Calculated properties

RbInO2 [R-3m, no. 166] (carriers: electrons) was studied in full matrix elements in PBEsol, on HSE06's bands, where its full-matrix-element electron mobility equals 170 cm2/V·s.
Within full matrix elements in PBEsol, on HSE06's bands, Sr2OBr2 [Ibam, no. 72] (carriers: electrons) is found to have a full-matrix-element electron mobility of 42 cm2/V·s.